First-principles data

HSE06+D3 predicts that HRhS2 in Pmn21, orthorhombic (-2% biaxial strain in the (010) plane) has a longest Rh bond length in the first coordination shell of 2.360 Å and an ε_⊥ (normal to the (010) plane) of 2.416 %.